compound & symmetry & case & theory & remark & result \\
\hline
α-quartz SiO2(0001) with 9.7 geminal silanols per nm², then modified (added HF: 1.4 per nm²) & - & recoil ejection of H2O from the surface, kick along the outward normal to the group H2O as a whole, which has no covalent bonds to the surface and whose H is outermost, 1.44 nm² cell at 0 K & r2SCAN molecular dynamics & not checked against measurements & outward kinetic energy left to the H2O once it has escaped (estimated after a recoil of 0.8076 eV) 0.06 eV; outward kinetic energy left to the H2O once it has escaped (estimated after a recoil of 1.346 eV) 0.60 eV \\
product complex of the gas-phase ligand exchange SiH3N(CH3)2 + In(CH3)3 → SiH2(CH3)(N(CH3)2) + InH(CH3)2 & - & total electron spin 0 & PW6B95-D3(BJ)//ωB97X-D3(BJ) & not checked against measurements & enthalpy at 298 K relative to the separated reactants -88.8 kJ/mol \\
one Pt adatom on a θ-TaN(0001) slab whose next N layer is wholly NH & - & - & rev-vdW-DF2 & the same calculation in r2SCAN+rVV10 missed its lab check on barriers; an idealized termination & hopping diffusion barrier in the easiest direction 0.219 eV \\
the aqueous cleavage of the Si-N bond of SiF3-N(SiH3)2 (a cluster model of silicon nitride) by water (helped by F⁻) & - & 3 further explicit waters, etchant at 1 mol/L, a second alternative to the lowest path found, associative path & ωB97M-V/C-PCM//B3LYP-D4 & this method missed its lab check; rough, as a constrained structure stands in for a saddle; ωB97M-V's Si-N barriers are far below those from measured etch rates & Gibbs energy barrier at 25 °C (largest rise from the reactants or any minimum reached first) 40.8 kJ/mol \\
bilayer of MoSSe (S-Mo-Se from the bottom) on MoSSe (Se-Mo-S from the bottom) sliding from AbA BcB to AbA CaC stacking & - & layers pressed together at 1 GPa, registry given from bottom to top, anions as capital letters & r2SCAN+rVV10 & not checked against measurements & lattice constant (fixed at the lone layer's) 3.236 Å; magnitude of the electrostatic potential step across a lone MoSSe layer on this lattice 0.741 V; change in the electrostatic potential step (vacuum above minus below) 163.4 mV; switchable 2D polarization (half the magnitude of the change in the vertical dipole per area) 0.723 pC/m; sliding barrier 21.82 meV per unit cell; sliding barrier per area 2.406 meV/Å² \\
an extra Y atom in amorphous Ta39Al14N47 & - & relaxed from the largest voids, mean over sites & r2SCAN & not checked against measurements; a learned potential made the glass & solution energy (against bulk Y) -0.47 eV \\
beta-Si3N4 (0001) surface bearing 6.0 NH2 and 6.0 NH per nm² & - & etch step (*N)2(*NH)SiF + HF(g) + H2O(g) → (*N)2SiF2···*NH2 + H2O(g) (HF adding across the Si-N back bond (to *NH), with H2O as the proton's relay), surface area of 1.50 nm² per cell & transition-state theory on ωB97M-V//r2SCAN+rVV10 & r2SCAN+rVV10 missed its lab check on barriers; a lower path may exist & log10 of the rate constant of crossing the barrier in s⁻¹ (from the adsorbed state, 25 °C) -13.2; log10 of the rate constant of crossing the barrier in s⁻¹ (from the adsorbed state, 250 °C) -2.2; log10 of the rate constant of crossing the barrier in s⁻¹ (from the adsorbed state, 600 °C) 3.6 \\
Ti(0001) with 3.4×10¹⁴ Br/cm² on its terrace & - & etch step *TiBr2 + *Br → TiBr3(g) (the Ti is an adatom, and takes Br from the terrace), surface area of 1.19 nm² per cell & rev-vdW-DF2//r2SCAN+rVV10 & not checked against measurements; a higher saddle may lie on the way; its electronic state is in doubt; r2SCAN+rVV10's magnetism here may be an artefact; the open-shell product is less sure & overall barrier (largest rise from any state to a later one, desorption included) 5.36 eV \\
amorphous In-Ga-Zn oxide (In:Ga:Zn = 5:1:6) & - & H atom (neighbours In at 1.96 Å (which has 5 O), In at 2.01 Å (5 O); nearest O at 2.71 and 2.88 Å) at an O vacancy holding one H (charge +1; as H on metal; the missing O was bonded to 3 In; nearest metals In at 2.1 Å, In at 2.3 Å, In at 2.5 Å, Zn at 3.4 Å and In at 3.5 Å) & HSE06 on r2SCAN geometries & such values missed their lab check, which had only other elements; a learned potential made the glass & quadrupole coupling C_Q of ²H 0.046 MHz; field-gradient asymmetry η 0.28 \\
hexagonal Mg3Pt & P63cm & r2SCAN-relaxed structure & HSE06 & - & ballistic conductance per area (across the (0001) plane) 0.540 ×10¹⁵ S/m²; ballistic conductance per area (across the (10-10) plane) 0.516 ×10¹⁵ S/m²; ballistic conductance per area (across the (11-20) plane) 0.528 ×10¹⁵ S/m²; ballistic conductance per area (across the (10-11) plane) 0.556 ×10¹⁵ S/m² \\
Hf & P63/mmc & B migration by the interstitial mechanism, at the highest saddle for diffusion in three dimensions, B next to 6 Hf & r2SCAN & rough, from a coarse k-mesh & relaxation volume 9.9 Å³ \\
amorphous Ga-Zn oxide (Ga:Zn = 1:2) & - & H atom (neighbours Ga at 1.68 Å (which has 3 O), Zn at 1.73 Å (3 O); nearest O at 2.62 and 2.77 Å) at an O vacancy with one H 4.0 Å away (charge -1; as H on metal; the missing O was bonded to 1 Ga and 2 Zn; the metals nearest to the vacant site are Zn at 1.4 Å, Zn at 1.7 Å, Ga at 2.1 Å, Ga at 3.1 Å and Zn at 3.2 Å) & HSE06 on r2SCAN geometries & such values missed their lab check, which had only other elements; a learned potential made the glass; metals trap two of the electrons, and in HSE06 such forms are almost never as stable as charge +1 & quadrupole coupling C_Q of ²H 0.076 MHz; field-gradient asymmetry η 0.24 \\
monoclinic ZrO2(010) sandwiched between TiN(001) electrodes with an excess of 5.5 O atoms/nm² & - & N atom (bonded to 5 Ti at 2.00 to 2.33 Å; 2.9 Å from the defect's centre; in the electrode's outer plane) at interstitial Cl (2.3 Å into the monoclinic ZrO2(010) from the electrode's outer plane) in a stack & LAK ΔSCF on r2SCAN geometries & atoms' shifts narrowly missed their lab check; one small model of the interface & core-level N 1s binding energy (from the Fermi level, calibrated to one measured line) 396.23 eV; core-level N 1s binding-energy shift (relative to the mean line inside the electrode without the defect) -0.89 eV \\
wurtzite gallium nitride & - & nearest-neighbor Zn_Ga–Zn_Ga pair, charge 0, spin 1, about Cs symmetry, nucleus: N with 2 Ga at 1.93 Å and 2 Zn at 2.06 Å, with the most spin & r2SCAN on HSE06 geometries & probably depends on the cell's size; in a test radical the isotropic part was over 25% off the all-electron value & isotropic ¹⁴N hyperfine coupling a 15.1 MHz; axial ¹⁴N hyperfine coupling b (A∥ = a + 2b) 8.07 MHz \\
fluorinated ZnO(10-10) surface of wurtzite, 11.9 F per nm² & - & surface Zn atom (bonded to O and 2 F, and to O of the adsorbate; 0.9 Å below the adsorbate-free surface's top heavy atom) beside intact adsorbed EtOH, coverage 0.75 × 10¹⁴ cm⁻² & HSE06 ΔSCF on r2SCAN+rVV10 geometries & its lab check passed, but had no case like this; the surface is metastable, as it has a lower form; its calibration, in a metal, may not carry over & core-level Zn 2p3/2 binding energy (from the vacuum level of the adsorbate-free surface, calibrated to one measured line) 1028.06 eV \\
parallel-stacked bilayer MgCl2 (AbC AbC) & - & anion positions in capital letters, lowest atomic plane first & r2SCAN+rVV10 & not checked against measurements & valence band maximum relative to the vacuum above (at 0.21 of the way from Γ to K) -8.565 eV; share of the valence band maximum on layer 1 from the bottom 50 %; share of the valence band maximum on layer 2 from the bottom 50 % \\
reaction of SnCl2 with SiHCl3 to form Sn(SiCl3)Cl and HCl in the gas phase & - & - & PW6B95-D3(BJ)//ωB97X-D3(BJ) & not checked against measurements & reaction enthalpy at 298 K 123.2 kJ/mol \\
clean iridium (111) surface & - & ordered monolayer of the thiol C11H24OS (R-SH → RS* + ½ H2, R = 11-hydroxyundecyl), molecules packed at 5.24 per nm², 1 to a cell & rev-vdW-DF2 & this kind of calculation missed its lab check & monolayer thickness (from the uncoated surface's top atom to the molecules', not counting H) 15.7 Å \\
4H-silicon carbide & - & nearest-neighbor Mg_Si–As_Si pair, 4H polytype, charge +1, spin 1, on the hexagonal site of Si and the quasi-cubic site of Si, about Cs symmetry, nucleus: C with 3 Si at 1.84 to 1.85 Å and 1 Mg at 2.11 Å, 3.49 Å from the atom with the most spin, mean of 2 alike & DD-PBE0 on HSE06 geometries & - & isotropic ¹³C hyperfine coupling a 13.7 MHz; axial ¹³C hyperfine coupling b (A∥ = a + 2b) 16.4 MHz; net spin on the atom (in its Voronoi cell) 0.351 electrons \\
zircon-type hafnium silicate & - & nearest-neighbor Ti_Hf–B_Si pair, charge -1, C2v symmetry, local vibrational mode: the 3rd highest of 4, in a phonon gap & r2SCAN & its lab check passed, but had no case like this & harmonic wavenumber 783 cm-1; harmonic wavenumber (¹⁰B in place of ¹¹B at the defect's B) 807 cm-1 \\
clean rutile SnO2(110) surface & - & F atom (in F5Mo; bonded to Mo, and to Sn of the surface) of reacted MoF6 (split into F5Mo (on O and Sn) and F (on Sn)), coverage 0.78 × 10¹⁴ cm⁻² & HSE06 ΔSCF on r2SCAN+rVV10 geometries & its lab check passed, but had no case like this; other products may be lower; less sure, as electrons probably drifted into a level that the hole pulls down & core-level F 1s binding energy (from the vacuum level of the adsorbate-free surface, calibrated to one measured line) 692.12 eV \\
monoclinic ZrO2 & P21/c & Os on Zr's site, charge +3, spin 1/2, about C1 symmetry, nucleus: O with 1 Os at 1.84 Å and 2 Zr at 2.33 to 2.34 Å, 1.84 Å from the atom with the most spin & PBEsol on HSE06 geometries & - & isotropic ¹⁷O hyperfine coupling a -2.71 MHz; axial ¹⁷O hyperfine coupling b (A∥ = a + 2b) -15.2 MHz; quadrupole coupling eQVzz/h of ¹⁷O -5.10 MHz; net spin on the atom (in its Voronoi cell) 0.092 electrons \\
gaseous As(OMe)3 & - & name: trimethoxyarsine & G0W0@ωB97X-D3(BJ)//ωB97X-D3(BJ) & not checked against measurements & binding energy of occupied level 13 (counted from the highest, with levels of like energy grouped) 22.2 eV; binding energy of occupied level 14 (counted from the highest, with levels of like energy grouped) 23.0 eV; binding energy of occupied level 15 (counted from the highest, with levels of like energy grouped) 30.6 eV; binding energy of occupied level 16 (counted from the highest, with levels of like energy grouped) 31.7 eV \\
amorphous In-Ga-Zn oxide (In:Ga:Zn = 2:1:3) & - & O atom (bonded to 3 In; to 2 In and 1 Ga without the defect; 2.89 Å from the defect) at interstitial H (charge -1; as a hydroxyl; nearest metals In at 2.5 Å, In at 2.5 Å, Zn at 2.9 Å, In at 2.9 Å and Zn at 3.0 Å) & r2SCAN & such values missed their lab check; a learned potential made the glass; metals trap two of the electrons, and in HSE06 such forms are almost never as stable as charge +1; includes a lasting rearrangement of the glass & quadrupole coupling C_Q of ¹⁷O 5.54 MHz; field-gradient asymmetry η 0.58 \\